Computed values

bare Cu(110) surface, surface Cu atom (bonded to H and 7 Cu; level with the adsorbate-free surface's top heavy atom; one of 2 alike) beside the adsorbed product of the step N2H4 → NHNH2* + H* (N2H4 dissociates at a bond to H), coverage 0.93 per nm² by RPBE ΔSCF on r2SCAN+rVV10 geometries (remark: the product may have lower forms) → core-level Cu 2p3/2 binding energy (from the Fermi level, calibrated to one measured line) 932.62 eV, core-level Cu 2p3/2 binding-energy shift (relative to the substrate's own line) -0.19 eV
bare Cu2O(111), surface Cu atom (bonded to O, and to O of the adsorbate; 0.6 Å below the adsorbate-free surface's top heavy atom) beside intact adsorbed HCOOH, coverage 0.81 per nm² by r2SCAN ΔSCF on r2SCAN+rVV10 geometries (remark: its lab check passed, but had no case like this; another termination may be more stable; the surface is metastable, as it has a lower form; partly dissociated, with a bond stretched by over 18%; includes a rearrangement of the slab; its calibration, in a metal, may not carry over; less sure for a transition metal in a compound) → core-level Cu 2p3/2 binding energy (from the vacuum level of the adsorbate-free surface, calibrated to one measured line) 937.60 eV